K2AuSb (Cmcm), Ge incorporated on the Sb sublattice, substituted fraction x = 1/8
functional: DD-r2SCANH
calculated gap between filled and empty levels: 1.219 eV
net spin moment of the cell: 1 μB
largest spin moment on one atom: 0.225 μB

Sn5Si7 (Pmm2), As incorporated on the Si sublattice (site 3 of 7), substituted fraction x = 1/14
functional: HSE06
calculated gap between filled and empty levels: 0.000 eV

ordered Ga0.375Al0.625As0.5Sb0.5 (R3m), Bi incorporated on the Sb sublattice (site 4 of 4), substituted fraction x = 1/12
functional: r2SCAN+rVV10
calculated gap between filled and empty levels: 0.139 eV

ordered GaP0.375As0.375Sb0.25 (Amm2), neutral As vacancy (site 1 of 2), supercell size: 32 atoms
functional: WC
calculated gap between filled and empty levels: 0.000 eV

ZrSSe (P3m1), Cl incorporated on the Se sublattice (site 5 of 5), substituted fraction x = 1/15
functional: HSE06+D3(BJ)
calculated gap between filled and empty levels: 0.000 eV

In2GaP3 (Pmm2), neutral Ga vacancy, supercell size: 24 atoms
functional: SCAN+rVV10
calculated gap between filled and empty levels: 0.000 eV

ordered Mg0.25Cd0.5Zn0.25O (Cm), neutral Cd vacancy (site 4 of 4), supercell size: 32 atoms
functional: HSE06
calculated gap between filled and empty levels: 0.681 eV
net spin moment of the cell: 2 μB
largest spin moment on one atom: 0.565 μB

In2Al4As3Sb3 (Cm)
functional: LDA
calculated gap between filled and empty levels: 0.175 eV